{"formula": "monoclinic As5 Rh3 W1", "sg": "P2_1", "xc": "r²SCAN+rVV10", "density [g/cc]": 9.79, "energy relative to competing phases [meV per atom]": 112, "atomization energy per atom [eV/atom]": 4.97, "DOS(E_F) [per eV per atom]": 0.32}
{"formula": "tetragonal N2 Ti1 V1", "sg": "I4_1/amd", "xc": "DFT-r2SCAN", "density [g/cc]": 5.67, "energy relative to competing phases [meV per atom]": 27, "atomization energy per atom [eV/atom]": 6.36, "DOS(E_F) [per eV per atom]": 0.18}